Simulation summary

Calculations on Zr3TaSn2 (space group P-3m1, trigonal) with RPA@r2SCAN yield a formation energy of -0.4 eV per atom.
With PET-OMat-S (machine-learned potential), we obtain for Mg4BC (space group P-3m1, trigonal) (P-3m1 order with 0% unlike pairs) an energy relative to the P3m1 order of 200.5 meV/atom.
Calculations on NaBaAgHfS4 (space group P-42c) with DFT-HSE06 yield a formation energy of -1.5 eV per atom.
Calculations on MoP (space group P63/mmc, hexagonal) (+2% biaxial strain in the (0001) plane) with DFT-r2SCAN yield a lowest optical phonon at the zone centre (negative if imaginary) of 163.2 cm⁻¹.
Calculations on Pd3AuIn5Sn3 (space group Cm) with DFT-HSE06 yield a calculated band gap of 0.0 eV.
With rev-vdW-DF2, we obtain for AsCl5 (space group C2/m, monoclinic) (at 0.5 GPa) (remark: doubtful) a hole mass (harmonic mean over directions) of 1.873 m_e.
With DFT-PBEsol, we obtain for Si4GeSn3 (space group P3m1, trigonal) (-1.6% biaxial strain in the (0001) plane) a density of states within about 0.2 eV of the Fermi level of 0.039 states/eV per atom, an energy relative to the unstrained cell of 6.462 meV/atom and a mean in-plane stress, positive in tension of -2.517 GPa.
Calculations on K2Au2TiTe4 (space group C222, orthorhombic) with PET-MAD-S 1.6 (machine-learned potential) yield a volume of 31 Å³ per atom.
With DFT-r2SCAN, we obtain for ZrSi6C3Ge4 (space group Imm2) a density of states within about 0.4 eV of the Fermi level of 0.245 states/eV per atom.
With DFT-HSE06, we obtain for Ta2Au2C (space group R-3m, rhombohedral) (remark: without LO-TO splitting) a highest zone-center phonon of 686 cm⁻¹.
Calculations on Rh2Pt7 (space group P-31m, trigonal) with SevenNet-0 (machine-learned potential) yield a volume of 15 Å³ per atom.
With TM, we obtain for Mg3N2 (space group P-3m1, trigonal) (-3% biaxial strain in the (11-20) plane) a volume of 11 Å³ per atom.